Simulation summary

## F₆LaTl (P2₁/m)
r2SCAN results
B_0: 83 GPa

## WC-type SZr (P6̄m2)
PBE results
B_0: 141 GPa

## RbZn4As3 (R-3m)
r2SCAN+rVV10 results
B_0: 51 GPa

## Au₄CaGdMg₂ (P4/mmm)
r2SCAN results
B_0: 75 GPa